| compound | system | functional | remark | energy of substitution [eV] |
|---|---|---|---|---|
| rock salt zirconium(IV) carbide | cadmium at the zirconium position (Cd_Zr), 1 in every 16 substituted | DFT-HSE06 | doubtful: it includes the strain energy of another functional's geometry | 7.30 |